First-principles data

PBEsol predicts that the Fe-Al-Ga compound Fe3Al2Ga in P-3m1 has a mean density of states in a window of roughly ±0.2 eV centred on EF of 1.094 states/eV per atom, a spin polarization near EF of -72.04 %, a maximum atom-resolved spin moment of 0.784 Bohr magnetons, a MAE (positive for easy axis) of 0.008 meV atom⁻¹, a volumetric magnetocrystalline anisotropy Kmc (positive for easy axis, negative for easy plane) of 0.112 MJ/m³ and an orbital magnetic moment μL of the most magnetic species of 0.042 Bohr magnetons.
PBEsol predicts that La4O3 in I4/mmm (-0.5% biaxial strain in the (001) plane) has a mean density of states in a window of roughly ±0.2 eV centred on EF of 0.654 states/eV per atom, an E_strained − E_unstrained of 0.553 meV atom⁻¹ and a direction-averaged in-plane stress σip (positive for tension) of -1.075 GPa.
TPSS gives the hafnium silicide Hf2Si in P-62m a mean density of states in a window of roughly ±0.2 eV centred on EF of 0.417 states/eV per atom.
PBEsol predicts that FeRu2Co2Pt4 in Cm has a mean density of states in a window of roughly ±0.2 eV centred on EF of 1.331 states/eV per atom, a spin polarization near EF of -7.24 % and a maximum atom-resolved spin moment of 2.606 Bohr magnetons.